DFT results

When S on O's site next to Si on Hf's site in monoclinic HfO2 [P21/c] (charge +1, spin 1/2, on the O site with 4 Hf at a mean 2.20 Å, about C1 symmetry, nucleus: O with 3 Hf at 2.12 to 2.19 Å and 1 S at 2.35 Å, 2.35 Å from the atom with the most spin) is calculated with HSE06 (remark: this charge is never the stable one), the isotropic ¹⁷O hyperfine coupling a is -83.1 MHz, the axial ¹⁷O hyperfine coupling b (A∥ = a + 2b) is -59.1 MHz, the quadrupole coupling eQVzz/h of ¹⁷O is -5.24 MHz, the field-gradient asymmetry η is 0.10, the net spin on the atom (in its Voronoi cell) is 0.358 electrons and the net s spin on the atom (in its PAW sphere) is 0.012 electrons.

When magnesium incorporated on the aluminum sublattice next to yttrium incorporated on the aluminum sublattice in alpha-Al2O3 (charge 0, spin 1/2, about C1 symmetry, nucleus: O with 3 Al at 1.87 to 1.97 Å and 1 Mg at 2.30 Å, with the most spin) is calculated with PBEsol on HSE06 geometries, the isotropic ¹⁷O hyperfine coupling a is -27.9 MHz, the axial ¹⁷O hyperfine coupling b (A∥ = a + 2b) is -72.8 MHz, the quadrupole coupling eQVzz/h of ¹⁷O is -6.56 MHz and the net spin on the atom (in its Voronoi cell) is 0.457 electrons.